First-principles data

DFT (PBEsol) gives Ag1 S4 Sc1 Zr1 [Imma] a cell volume per atom of 21.3 A^3/atom.

As measured, Al1 P1 (zincblende, F-43m) has a smallest direct gap of 3.62 eV (298 K). HSE06 hybrid DFT gives Al1 P1 [P4₂/mnm] a calculated minimum direct band gap of 2.597 eV.

DFT (PBEsol) gives Be1 Cl4 Cu2 [I-42m] (P = 16 GPa) a cell volume per atom of 15.0 A^3/atom.

TM predicts that La2 O1 Se2 [Ibam] has a formation energy per atom of -2.67 eV/atom.

DFT (PBEsol) predicts that In1 Pd1 Rh1 Zn1 [F-43m] has a softest optical mode frequency at q = 0 (negative if unstable) of 139.0 cm-1.

CHGNet 0.3.0 (machine-learned potential) predicts that Cl3 F1 Rb2 V1 [Immm] (uniaxially strained by +2.4% along [001]) (remark: not the ground state) has a ΔE vs. the undeformed cell of 0.899 meV/atom and a uniaxial stress σ (positive in tension) of 0.410 GPa.

vdW-DF2 predicts that Pt1 W1 [Pmma] has a softest optical mode frequency at q = 0 (negative if unstable) of 73.25 cm-1.

AM05 predicts that Cl6 Cs2 Pd1 [Fm-3m] has a cell volume per atom of 29.1 A^3/atom.

rVV10 predicts that C2 Cu1 N3 [Cmcm] has a calculated VBM–CBM gap of 2.05 eV.

r2SCAN meta-GGA predicts that RbLiZrF6 [P312] (on the lattice of RbLiTiF6) (remark: without LO-TO splitting) has a maximum zone-center phonon frequency (no LO-TO splitting) of 593 cm-1.

DFT (PBEsol) gives ordered ScTe₀.₅Se₁.₅ [P1] ((010)-plane biaxial strain: -3%) (remark: without LO-TO splitting) a maximum zone-center phonon frequency (no LO-TO splitting) of 290 cm-1.

r2SCAN meta-GGA gives ordered AlP₀.₇₅Sb₀.₂₅ [Amm2] (uniaxially strained by -2.4% along [100]) a cell volume per atom of 22.2 A^3/atom.

r2SCAN meta-GGA gives Au4 Ti1 [I4/m] ((110)-plane biaxial strain: +0.8%) a cell volume per atom of 17.1 A^3/atom.

DFT (PBEsol) predicts that LiIn2SbTe2 [I-4m2] (-0.75% biaxial strain in the (110) plane) has a softest optical mode frequency at q = 0 (negative if unstable) of 35.24 cm-1.

DFT-LDA predicts that Mg2SnGeAs4 [I-4] has a conduction-band effective mass of 0.05 m0.

DFT (PBEsol) gives Ni3 Sr2 [Immm] a density of states within about 0.2 eV of the Fermi energy of 0.648 states/eV per atom, a Voigt–Reuss–Hill shear modulus of 28.83 GPa, a VRH-averaged elastic modulus E of 74.54 GPa, an unscreened plasma energy averaged over polarisation directions of 2.927 eV, a ρ × λ (directional average) of 19.52 10⁻¹⁶ Ω m² and a ν (Hill average) of 0.293.

HISS predicts that In3Al3P2Sb4 [P3m1] has a calculated VBM–CBM gap of 0.49 eV.

r2SCAN meta-GGA gives Ag1 F2 Na1 [P2₁/m] (uniaxially strained by -1% along [100]) a static εr of 9.1.

MACE-MPA-0 (machine-learned potential) gives Ag2 In1 Mg1 Zr8 [I4/mmm] a Voigt–Reuss–Hill shear modulus of 32.46 GPa, a VRH-averaged elastic modulus E of 85.91 GPa, a C11 of 108.2 GPa, a C12 of 70.18 GPa, a C13 of 69.73 GPa and a C33 of 95.69 GPa.

rVV10 predicts that In2Te2BrI [Cm] has a harmonic average of the effective mass of holes over crystal directions of 0.465 m0, a Voigt–Reuss–Hill shear modulus of 7.23 GPa, a VRH-averaged elastic modulus E of 18.75 GPa and a ν (Hill average) of 0.297.

EAM (force field) gives Co1 Pd2 Pt2 [I4mm] (constrained to the CoPt₂Ni₂ lattice) (remark: without LO-TO splitting) a maximum zone-center phonon frequency (no LO-TO splitting) of 312 cm-1.

r2SCAN+SOC gives KCdBiCl6 [P312] a conduction-band effective mass of 1.68 m0.

Experimentally, Cd1 O1 (Fm-3m) has a bulk modulus of 140 GPa. DFT (PBEsol) gives Cd1 O1 [P6₃/m] a bulk modulus K of 81 GPa.

DFT-LDA predicts that As1 Cu1 Ge1 Te1 [R3m] (constrained to the CuSiAsTe lattice) has a density of states within about 0.2 eV of the Fermi energy of 0.267 states/eV per atom and a Fermi velocity averaged over the Fermi surface of 4.872 10⁵ m/s.